Calculated properties

Task: estimate the r2SCAN on HSE06 geometries result for the aluminum vacancy complexed with a germanium substitutional on aluminum (V_Al–Ge_Al) in alpha-aluminum oxide (space group No. 167) (charge +1, spin 3/2, about C3 symmetry, nucleus: Al with 6 O at 1.85 to 1.97 Å, 4.0 Å from the atom with the most spin, mean of 3 alike) (remark: a state with opposed spins is lower; the ground state is unsure).
Answer: ²⁷Al nuclear quadrupole coupling constant (NQCC) 2.93 MHz and Voronoi spin population of the atom 0.006 electrons

Task: estimate the HSE result for an arsenic substitutional on aluminum (As_Al) in wurtzite aluminum nitride (space group No. 186) (charge -1, spin 1/2, about Cs symmetry, nucleus: Al with 4 N at 1.88 to 1.90 Å, 5.07 Å from the atom with the most spin, mean of 2 alike) (remark: this charge is never the stable one).
Answer: ²⁷Al nuclear quadrupole coupling constant (NQCC) 1.61 MHz, ηQ 0.40, Voronoi spin population of the atom 0.004 electrons, integrated s spin density inside the atomic PAW sphere 0.001 electrons and p-orbital spin population in the atom's PAW sphere 0.002 electrons